First-principles data

[HSE] BiSbTe3, 2D sheet, under +0.8% of biaxial strain in its plane (remark: doubtful): ionisation energy = 5.48 eV
[DFT-LDA] θ-Al2Cu in I4/mcm, Ga substituting for Al, 1 in 16 (remark: doubtful: it includes the strain energy of another functional's geometry): ΔE_sub = 0.19 eV